[r2SCAN with HSE06 band edges] CdGa4P4S [R3m], P on S's site, in the growth that favours it most: ΔHf (EF = E_VBM + Eg/2) = 0.19 eV
[r2SCAN with HSE06 band edges] monoclinic Bi2O2(SO4) [C2/c], N_{O}, 8f (0.09, 0.36, 0.78), growth conditions giving the lowest defect formation energy (remark: further charges may be stable): ΔHf (EF = E_VBM + Eg/2) = 2.54 eV
[r2SCAN with HSE06 band edges] tetragonal MgTa2O6 [P42/mnm], V_{Mg}, at the allowed chemical potentials that minimize its formation energy: ΔHf (EF = E_VBM + Eg/2) = 1.12 eV
[r2SCAN with HSE06 band edges] monoclinic IrSb2 [P21/c], H_{i}, at the allowed chemical potentials that minimize its formation energy (remark: further charges may be stable): ΔHf (EF = E_VBM + Eg/2) = 1.41 eV
[r2SCAN+rVV10 with HSE06 band edges] Nb2Se9 [P-1], S on Se's site, site 2i at 0.08 0.84 0.17, in the growth that favours it most: ΔHf (EF = E_VBM + Eg/2) = 0.12 eV
[r2SCAN+rVV10 with HSE06 band edges] monoclinic V2O5 [C2/m], O_{i}, in equilibrium with the host's decomposition products (remark: further charges may be stable): ΔHf (EF = E_VBM + Eg/2) = 1.63 eV
[r2SCAN with HSE06 band edges] tetragonal Ag2GaBS4 [I-4], V_{B}, at the allowed chemical potentials that minimize its formation energy: ΔHf (EF = E_VBM + Eg/2) = 1.83 eV
[r2SCAN+rVV10 with HSE06 band edges] orthorhombic GeSe, H_{i}, at the allowed chemical potentials that minimize its formation energy: ΔHf (EF = E_VBM + Eg/2) = 1.38 eV
[r2SCAN with HSE06 band edges] orthorhombic Ta2Pt3Se8 [Pbam], Br_{Se}, Wyck. 4h, x/a = 0.07, y/b = 0.37, z/c = 0.5, allowed chemical potentials that minimize the defect's E_f (remark: further charges may be stable): ΔHf (EF = E_VBM + Eg/2) = 0.97 eV
[r2SCAN with HSE06 band edges] rutile MgF2, Mg_{i}, at the allowed chemical potentials that minimize its formation energy (remark: further charges may be stable): ΔHf (EF = E_VBM + Eg/2) = -1.18 eV
[r2SCAN with HSE06 band edges] cubic TiFeRuSi [F-43m], H_{i}, at the allowed chemical potentials that minimize its formation energy: ΔHf (EF = E_VBM + Eg/2) = 2.15 eV
[r2SCAN with HSE06 band edges] orthorhombic Sc2Se3 [Fddd], Li_{i}, at the allowed chemical potentials that minimize its formation energy: ΔHf (EF = E_VBM + Eg/2) = -0.72 eV